{"compound": "IrCo2NiSi4", "space_group": "Pm", "method": "LDA", "average DOS within approximately ±0.4 eV of the Fermi level [states/eV per atom]": 0.384}
{"compound": "Lu2CoAl8", "space_group": "Cmmm, No. 65", "method": "PBEsol", "average DOS within approximately ±0.4 eV of the Fermi level [states/eV per atom]": 0.308}
{"compound": "AlB2-type hafnium diboride", "system": "substitutional Ga on the B site, 1 in 16", "method": "PBEsol", "average DOS within approximately ±0.4 eV of the Fermi level [states/eV per atom]": 0.103}
{"compound": "L12 NiPt3", "system": "substitutional Ru on the Ni site, 1 in 8", "method": "r2SCAN+rVV10", "average DOS within approximately ±0.4 eV of the Fermi level [states/eV per atom]": 1.139, "spin polarisation in the vicinity of the Fermi level [%]": -34.43, "largest atomic spin magnetic moment [μ_B]": 1.641}
{"compound": "Ni3IrGe2Si2", "space_group": "I4mm, No. 107", "method": "PBE", "average DOS within approximately ±0.4 eV of the Fermi level [states/eV per atom]": 0.247}
{"compound": "C15 SrAl2", "method": "LAK", "average DOS within approximately ±0.4 eV of the Fermi level [states/eV per atom]": 0.462}
{"compound": "Heusler LiAg2Sn", "system": "substitutional Hf on the Sn site, 1 in 8", "method": "PBE+rVV10L", "average DOS within approximately ±0.4 eV of the Fermi level [states/eV per atom]": 0.297}
{"compound": "aluminum (Al)", "space_group": "I4/mmm, No. 139", "system": "substitutional Fe, 1 in 36", "method": "r2SCAN", "average DOS within approximately ±0.4 eV of the Fermi level [states/eV per atom]": 0.378, "spin polarisation in the vicinity of the Fermi level [%]": -6.72, "total spin magnetic moment of the cell [μ_B]": 2.117, "largest atomic spin magnetic moment [μ_B]": 2.403}
{"compound": "Sn3Si5", "space_group": "R3m", "system": "under +1.6% of biaxial strain in the (0001) plane", "method": "revPBE", "average DOS within approximately ±0.4 eV of the Fermi level [states/eV per atom]": 0.058}
{"compound": "TlGaSeTe", "system": "two-dimensional (2D) nanosheet", "method": "PBE+D3(BJ)", "average DOS within approximately ±0.4 eV of the Fermi level [states/eV per atom]": 0.106}
{"compound": "WMo7N8", "space_group": "Pmm2, No. 25", "method": "r2SCAN", "average DOS within approximately ±0.4 eV of the Fermi level [states/eV per atom]": 0.380}
{"compound": "rock-salt titanium nitride", "system": "neutral vacancy on the N sublattice, 32-atom cell", "method": "PBEsol", "average DOS within approximately ±0.4 eV of the Fermi level [states/eV per atom]": 0.410}
{"compound": "Zr3AlN", "space_group": "Cmcm, No. 63", "method": "r2SCAN", "average DOS within approximately ±0.4 eV of the Fermi level [states/eV per atom]": 0.531}
{"compound": "NbAl12", "space_group": "Im-3, No. 204", "system": "substitutional Ga on the Al site, 1 in 24", "method": "RPBE", "average DOS within approximately ±0.4 eV of the Fermi level [states/eV per atom]": 0.460}
{"compound": "Ba2CaOsO6", "space_group": "Fm-3m", "system": "neutral Ba vacancy, 30-atom cell", "method": "LDA", "remark": "doubtful", "average DOS within approximately ±0.4 eV of the Fermi level [states/eV per atom]": 0.460}
{"compound": "Hf2ReS3Se3", "system": "two-dimensional (2D) nanosheet", "method": "LDA", "remark": "doubtful", "average DOS within approximately ±0.4 eV of the Fermi level [states/eV per atom]": 0.550}